{"formula": "gas-phase reaction Rh(EtCp)(cod) + H2 → RhH(cod) + EtCpH", "case": "cod: 1,5-cyclooctadiene", "xc": "PBE0-D3(BJ)", "remark": "not checked against measurements; the saddle lies below the separated products; oxidative addition wasn't searched", "enthalpy of activation, ΔH‡, at T = 298 K for a single step, with separated reactants as the zero of enthalpy [kJ mol⁻¹]": 144.4, "activation entropy at 298 K and 1 bar for a single step, relative to separated reactants [J/(mol K)]": -110}
{"formula": "oxidative addition reaction PtCl2(CO)2 + HI → PtHCl2I(CO)2 in the gas phase", "xc": "PBE0-D3(BJ)//ωB97X-D3(BJ)", "remark": "the same calculation in ωB97M-V missed its lab check on activation energies", "ΔH‡ (298 K, singlet path, vs. separated reactants) [kJ mol⁻¹]": 112.8}
{"formula": "the gas-phase reaction Al(CH3CH(CH2)CH3)3 → Al(CH3CH(CH2)CH3)2(CH3) + CH3CHCH2", "xc": "PBE0-D3(BJ)", "remark": "the same calculation in ωB97M-V missed its lab check on main-group barriers", "activation enthalpy at 298 K (one step) [kJ mol⁻¹]": 146.0, "activation entropy at 298 K and 1 bar (one step) [J/(mol K)]": -1}
{"formula": "gas-phase reaction Hf(MeCp)2(CH3)2 + cyclo[NHSiH2NHSiH2] → Hf(cyclo[NSiH2NHSiH2])(MeCp)(CH3)2 + MeCpH", "case": "second reactant: a molecular model of a silazane ring of two Si; surface modeled: silicon nitride; MeCpH: 1-methylcyclopentadiene", "xc": "r²SCAN-D4//ωB97X-D3(BJ)", "remark": "not checked against measurements; a structure keeps a stray imaginary mode", "ΔH‡ (298 K, singlet path, vs. separated reactants) [kJ mol⁻¹]": 105.6}